Computed values

With WC+SOC, we obtain for ZrSn3S6Te2 in Cm a D(E) averaged from about 0.4 eV below to about 0.4 eV above EF of 0.233 states/eV per atom.
Calculations on RuCoIrTiSi8 in Pmm2 (on the lattice of RuCoIrNiSi8) with r2SCAN yield a D(E) averaged from about 0.4 eV below to about 0.4 eV above EF of 0.360 states/eV per atom.
Calculations on SnSb in P-6m2 with rSCAN yield a D(E) averaged from about 0.4 eV below to about 0.4 eV above EF of 0.500 states/eV per atom.
Calculations on Al3B4N6P in Imm2 (+2% biaxial strain in the (100) plane) with PBE yield a D(E) averaged from about 0.4 eV below to about 0.4 eV above EF of 0.080 states/eV per atom, a strain energy Es of 11.14 meV atom⁻¹ and an average in-plane stress (tensile positive) of 10.16 GPa.
Calculations on NbWS3Se in C2/m (-0.75% biaxial strain in the (100) plane) with optB88-vdW (remark: doubtful) yield a D(E) averaged from about 0.4 eV below to about 0.4 eV above EF of 0.473 states/eV per atom.
With LDA, we obtain for TiZr2Ta5Si4 in Cmm2 a D(E) averaged from about 0.4 eV below to about 0.4 eV above EF of 0.583 states/eV per atom.
Calculations on HfZrN in Pm (ε_biax = +1.5% in the (001) plane) with PBEsol yield a D(E) averaged from about 0.4 eV below to about 0.4 eV above EF of 0.501 states/eV per atom, a strain energy Es of 6.653 meV atom⁻¹ and an average in-plane stress (tensile positive) of 4.827 GPa.
With PW91, we obtain for gamma′-Fe4N in Pm-3m (spins ferromagnetic) a D(E) averaged from about 0.4 eV below to about 0.4 eV above EF of 1.034 states/eV per atom, a degree of spin polarisation around EF of -46.35 % and a largest atomic spin magnetic moment of 2.856 μ_B. Experiment gives Fe4N (Pm-3m) an ordered moment of 3 μB (for Fe, corner site, approximate).
With PBE, we obtain for ordered Sn0.75Si0.75Ge0.5C in P3m1 (external pressure of 5 GPa) a D(E) averaged from about 0.4 eV below to about 0.4 eV above EF of 0.143 states/eV per atom.
With vdW-DF2, we obtain for TiMo3Se4Te4 in P3m1 (+2% equibiaxial strain in (0001), other strain components zero) a D(E) averaged from about 0.4 eV below to about 0.4 eV above EF of 0.285 states/eV per atom.
With PBE, we obtain for SrMg4Zr in P-6m2 a D(E) averaged from about 0.4 eV below to about 0.4 eV above EF of 0.988 states/eV per atom.
With r2SCAN, we obtain for CrOsO6 in P4/mbm (ε_biax = +0.5% in the (001) plane) a D(E) averaged from about 0.4 eV below to about 0.4 eV above EF of 0.423 states/eV per atom, a strain energy Es of 0.373 meV atom⁻¹ and an average in-plane stress (tensile positive) of 1.378 GPa.